DFT results

Formula  Space group  Theory  Result
C20H14MnO10  P-1  r2SCAN+rVV10  elastic modulus c<sub>11</sub> 39.1 GPa; elastic modulus c<sub>12</sub> 14.0 GPa; elastic modulus c<sub>13</sub> 17.9 GPa; elastic modulus c<sub>22</sub> 31.3 GPa; elastic modulus c<sub>23</sub> 6.5 GPa; elastic modulus c<sub>33</sub> 72.5 GPa
cubic La<sub>2</sub>Mn<sub>2</sub>O<sub>7</sub>  #227  r2SCAN+U  elastic modulus c<sub>11</sub> 278 GPa; elastic modulus c<sub>12</sub> 126 GPa; elastic modulus c<sub>44</sub> 105 GPa